| compound | space group | functional | result |
|---|---|---|---|
| trigonal MgAs$_2$O$_6$ | P$\bar{3}$1m | SevenNet-l3i5 (machine-learned potential) | Hill-averaged shear modulus G$_H$ 70.88 GPa; VRH Young's modulus 180.5 GPa; elastic tensor component C$_{11}$ 308.9 GPa; elastic tensor component C$_{12}$ 126.7 GPa; elastic tensor component C$_{13}$ 54.01 GPa; elastic tensor component C$_{33}$ 177.7 GPa |
| monoclinic LiAg$_2$NbSeS$_3$ | Cm | PET-OMat-S (machine-learned potential) | Hill-averaged shear modulus G$_H$ 9.80 GPa; VRH Young's modulus 24.91 GPa; max. Γ phonon freq. (computed cell) 420.4 1/cm; mixing energy relative to LiAg$_2$NbSe$_4$ and LiAg$_2$NbS$_4$ in the P$\bar{4}$2m structure -1.087 meV atom⁻¹; Poisson's ratio from the Hill-averaged bulk and shear moduli 0.271; polycrystalline longitudinal sound velocity 2.951 km/s |
| ZrAuCuAl | F-43m | MACE-MPA-0 (machine-learned potential) | Hill-averaged shear modulus G$_H$ 34.39 GPa; VRH Young's modulus 94.85 GPa; elastic tensor component C$_{11}$ 159.2 GPa; elastic tensor component C$_{12}$ 116.4 GPa; elastic tensor component C$_{44}$ 47.25 GPa; Poisson's ratio from the Hill-averaged bulk and shear moduli 0.379 |
| monoclinic AlGa$_3$SnAs$_2$Se | Cm | DFT-PBEsol | Hill-averaged shear modulus G$_H$ 31.57 GPa; VRH Young's modulus 80.02 GPa; max. Γ phonon freq. (computed cell) 338.2 1/cm; mixing energy relative to Ga$_4$SnAs$_2$Se and Al$_4$SnAs$_2$Se in the I$\bar{4}$2m structure 0.017 meV atom⁻¹; Poisson's ratio from the Hill-averaged bulk and shear moduli 0.267; polycrystalline longitudinal sound velocity 4.496 km/s |